CuMg2SbS4 (space group R3m) was studied in DFT-r2SCAN, where its electronic permittivity equals 9.19.
Cs2SeF6 (space group P-3m1) was studied in r2SCAN+rVV10, where its magnetic moment equals 0.0 μB per atom.